First-principles data

formula & symmetry & theory & remark & net spin moment [Bohr magnetons per atom] \\
\hline
Be1 Cu1 Pt6 & Fm$\bar{3}$m & DFT (r2SCAN) & - & 0.00 \\
As1 Be1 P1 Si1 & I2$_{1}$2$_{1}$2$_{1}$ & DFT (r2SCAN) & - & 0.00 \\
zircon dysprosium vanadate & - & DFT (PBE) & 4f moments left out & 0.00 \\
Mg1 Mn4 O8 & P$\bar{1}$ & r2SCAN+U & - & 0.00 \\